[hybrid DFT (HSE06)] substitutional nitrogen impurity (N_O) in an amorphous oxide of Ga and Zn in the atomic ratio 1:2, at an O site with original bond lengths of 1.83 and 1.85 Å (Ga–O) and 1.99 Å (Zn–O), E_F at the CBM, relative to ½N₂ and ½O₂ (remark: a learned potential made the glass; not checked against measurements, and a related check on crystals missed; a single hole may be bound too weakly; one site in one model): formation energy (charge 0) = 4.76 eV
[rev-vdW-DF2] CH₂ on N/Ti-terminated TiN(100) (remark: this method missed its lab check): formation energy (against CH4(g) and H2(g)) = 1.90 eV
[RPBE//rev-vdW-DF2] atomic O adsorbed on Mo(110) precovered with 1.1 C6H6 per nm², 1.75 nm² cell (remark: the same calculation in rev-vdW-DF2 missed its lab check on clean surfaces): formation energy (against H2O(g) and H2(g)) = -1.41 eV
[hybrid DFT (HSE06)] amorphous indium gallium oxide (In:Ga = 1:2 in atomic ratio) with interstitial chlorine, at a site where it rests at charge -1 as a chloride ion, with Cl bonded to Ga at 2.33 Å, Fermi level at the conduction band minimum, against ½Cl2 (remark: a learned potential made the glass; not checked against measurements; one site in one model; includes a lasting rearrangement of the glass): formation energy (charge -1) = -0.25 eV
[hybrid DFT (HSE06)] V_OH defect (one H inside an O vacancy) in a-In-Ga-Zn-O with In:Ga:Zn = 1:1:4, mean of 3 sites with 1 In + 3 Zn neighbors, E_F = E_CBM, relative to ½O₂ and ½H₂ (remark: a learned potential made the glass; not checked against measurements; some of its traps are shallow in r2SCAN, and may ionise in a larger cell): formation energy (charge -1) = 4.45 eV
[rev-vdW-DF2] Ir(CH₃C(O)CC(CH₃)O)/Ir(111) (remark: this method missed its lab check): formation energy (against Ir(s), CH4(g), H2O(g) and H2(g)) = 5.81 eV
[HSE06 (relaxed in HSE06)] a-InGaZnO₄ containing one excess H2O as molecular water or two hydroxyls, at a site beside a void where it rests at charge 0 as two hydroxyls, with O bonded to Zn at 2.03 Å, Zn at 2.20 Å, In at 2.29 Å, and O bonded to In at 2.18 Å, In at 2.19 Å, Fermi level at the conduction band minimum, against water vapour (remark: a learned potential made the glass; not checked against measurements, and a related check on crystals missed; without dispersion; one site in one model): formation energy (charge 0) = -1.17 eV
[rev-vdW-DF2] CH₂C adsorbed on the Si-terminated TiSi(210) surface (b < c < a) (remark: this method missed its lab check): formation energy (against CH4(g) and H2(g)) = 2.22 eV
[rev-vdW-DF2] CH₂C(CH₂)NH adsorbate on Ni-terminated δ-Ni₂Si(100) (lattice axes b < a < c) (remark: this method missed its lab check): formation energy (against CH4(g), NH3(g) and H2(g)) = 2.65 eV
[hybrid DFT (HSE06)] an interstitial N2 molecule in amorphous In-Ga-Zn oxide (In:Ga:Zn = 2:1:2), at a site beside a void where it rests at charge 0 as an N2 molecule, with N bonded to In at 2.59 Å, and N bonded to no metal, Fermi level at the conduction band minimum, against N2 gas (remark: a learned potential made the glass; not checked against measurements; without dispersion; one site in one model): formation energy (charge 0) = 0.95 eV
[HSE06 (relaxed in HSE06)] an interstitial O2 molecule in amorphous Ga-Zn oxide (Ga:Zn = 1:1), at a site beside a void where it rests at charge 0 as a triplet O2 molecule, with O bonded to no metal, and O bonded to Zn at 2.39 Å, Fermi level at the conduction band minimum, against O2 gas (remark: a learned potential made the glass; not checked against measurements, and a related check on crystals missed; without dispersion; one site in one model): formation energy (charge 0) = 0.70 eV, formation energy (charge -1) = -0.50 eV, formation energy (charge -2) = -1.02 eV
[DD-PBE0] F interstitial in amorphous In-Ga-Zn-O (In:Ga:Zn = 2:3:1), fluoride when the charge is -1, F bridging Ga, In and In at 1.90, 2.32 and 2.39 Å respectively, Fermi level at the CB minimum, chemical potential set by ½F₂ (remark: a learned potential made the glass; not checked against measurements; one site in one model): formation energy (charge -1) = -3.18 eV
[RPBE//rev-vdW-DF2] CH3C(O)CHCHCHCH adsorbed on Rh(211) (remark: the same calculation in rev-vdW-DF2 missed its lab check): formation energy (against CH4(g), H2O(g) and H2(g)) = 7.12 eV
[r2SCAN+rVV10//rev-vdW-DF2] CH₂CHCHCH₂O on Ru(101̄5) (remark: the same calculation in rev-vdW-DF2 missed its lab check): formation energy (against CH4(g), H2O(g) and H2(g)) = 2.29 eV
[optB88-vdW//rev-vdW-DF2] Ni(CH3CH(CH3)NCHCHNC(CH3)CH3)(iPr-dad) adsorbed on Ni(111), iPr-dad: 1,4-diisopropyl-1,4-diazabutadiene (remark: the same calculation in rev-vdW-DF2 missed its lab check): formation energy (against Ni(s), CH4(g), NH3(g) and H2(g)) = 12.40 eV
[RPBE//rev-vdW-DF2] Ta((CH3)3CN)(HN(CH3)2)(NH2) adsorbed on N-terminated ε-TaN(10-11) (remark: the same calculation in rev-vdW-DF2 missed its lab check): formation energy (against Ta(s), CH4(g), NH3(g) and H2(g)) = 3.65 eV
[DFT (r2SCAN)] fluorine-on-oxygen substitutional defect in amorphous indium-gallium-zinc oxide (In:Ga:Zn molar ratio of 3:1:1), Fermi level at E_c, reference states 1/2 F₂ and 1/2 O₂, first shell of the O site before defect formation: Ga 1.86 Å, Zn 2.06 Å, In 2.34 Å, In 2.48 Å (remark: a learned potential made the glass; not checked against measurements; one site in one model): formation energy (charge +1) = -1.82 eV
[optB88-vdW//rev-vdW-DF2] CoOCp adsorbed on Co(0001) (remark: the same calculation in rev-vdW-DF2 missed its lab check): formation energy (against Co(s), CH4(g), H2O(g) and H2(g)) = 4.68 eV
[DD-PBE0] nitrogen-on-oxygen substitutional defect in amorphous indium-gallium-zinc oxide (In:Ga:Zn molar ratio of 10:1:1), O site originally coordinated by Ga (1.83 Å), Zn (1.94 Å) and In (2.13 Å), E_F at the CBM, referenced to ½N₂ and ½O₂ (remark: a learned potential made the glass; not checked against measurements, and a related check on crystals missed; one site in one model; may include the glass's own relaxation): formation energy (charge +1) = 5.43 eV, formation energy (charge -1) = 4.49 eV
[rev-vdW-DF2] SiH2I adsorbed on Ru/Si-terminated CsCl-type RuSi(110) (remark: this method missed its lab check): formation energy (against SiH4(g), HI(g) and H2(g)) = -2.31 eV
[DFT (r2SCAN)] N on O's site in amorphous In2O3, at an O site originally bonded to In at 2.07 Å, In at 2.08 Å, In at 2.14 Å, Fermi level at the conduction band minimum, against ½N2 and ½O2 (remark: a learned potential made the glass; not checked against measurements, and a related check on crystals missed; one site in one model): formation energy (charge +1) = 4.93 eV, formation energy (charge -1) = 4.97 eV
[r2SCAN+rVV10//rev-vdW-DF2] Si-terminated IrSi(011) slab (axes b < a < c) carrying adsorbed IrH(PF₃) (remark: the same calculation in rev-vdW-DF2 missed its lab check): formation energy (against Ir(s), HF(g), PH3(g) and H2(g)) = -3.65 eV
[rev-vdW-DF2] Mo(NH)Br₂ adsorbed on the Mo/N-terminated (001) surface of β-Mo₂N (remark: this method missed its lab check; some starts fell apart, so it may be short-lived): formation energy (against Mo(s), HBr(g), NH3(g) and H2(g)) = -3.49 eV
[rev-vdW-DF2] CH3C(N)CH2O adsorbed on Cu(111) (remark: this method missed its lab check): formation energy (against CH4(g), NH3(g), H2O(g) and H2(g)) = 3.80 eV
[r2SCAN+rVV10//rev-vdW-DF2] Co(cyclo[CCHCHCHCH])(CO)2 adsorbed on Al/Co-terminated CoAl(110) (remark: the same calculation in rev-vdW-DF2 missed its lab check; the slab's lower magnetic state isn't used): formation energy (against Co(s), CH4(g), H2O(g) and H2(g)) = 8.24 eV
[HISS] a Si vacancy near the interface of pseudomorphic Si0.75Ge0.25 on Si(001), 2.1 Å into the Si0.75Ge0.25 from interface 1, at a site bonded to 4 Si, Fermi level at the VBM of Si0.75Ge0.25, against Si (remark: one site in one model; a nearby site is lower; a lower state of another sort isn't counted; not checked against measurements): formation energy (charge +2) = 4.69 eV, formation energy (charge +1) = 4.54 eV, formation energy (charge 0) = 4.58 eV
[r2SCAN+rVV10//rev-vdW-DF2] Hf(cyclo[CCHCHCHCH])Cl3 adsorbed on Si-terminated HfSi(210) (axes b < c < a) (remark: the same calculation in rev-vdW-DF2 missed its lab check): formation energy (against Hf(s), CH4(g), HCl(g) and H2(g)) = -1.29 eV
[hybrid DFT (HSE06)] N on O's site in amorphous In-Ga-Zn oxide (In:Ga:Zn = 2:1:3), at an O site originally bonded to Ga at 1.86 Å, Zn at 1.95 Å, Ga at 1.95 Å, Fermi level at the conduction band minimum, against ½N2 and ½O2 (remark: a learned potential made the glass; not checked against measurements, and a related check on crystals missed; one site in one model): formation energy (charge +1) = 5.01 eV, formation energy (charge -1) = 3.59 eV
[DFT (r2SCAN)] substitutional nitrogen impurity (N_O) in an amorphous oxide of In and Zn in the atomic ratio 1:5, O site with original O–Zn bond lengths of 1.94, 1.94, 2.03 and 2.14 Å, E_F at the CBM, referenced to ½N₂ and ½O₂ (remark: a learned potential made the glass; not checked against measurements, and a related check on crystals missed; one site in one model): formation energy (charge +1) = 5.46 eV
[rev-vdW-DF2] CH₃C(O)CHC(CH₂)O adsorbed on RhSi(011) (MnP type, b < a < c setting) with Si termination (remark: this method missed its lab check): formation energy (against CH4(g), H2O(g) and H2(g)) = 3.72 eV
[optB88-vdW//rev-vdW-DF2] Si-terminated PtSi(011) slab (axes b < a < c) carrying adsorbed CHCCHCCH (remark: the same calculation in rev-vdW-DF2 missed its lab check): formation energy (against CH4(g) and H2(g)) = 6.72 eV
[hybrid DFT (HSE06)] a Si vacancy near the interface of SiO2 on the polar faces of 4H-SiC, 3.2 Å into the 4H-SiC from interface 1, the Si face, (0001), of 4H-SiC against SiO2, at a site bonded to 4 C, Fermi level at the VBM of 4H-SiC, against Si (remark: one site in one model; the defect moves or rebonds away from this site; not checked against measurements): formation energy (charge +2) = 4.45 eV, formation energy (charge +1) = 5.60 eV, formation energy (charge 0) = 7.90 eV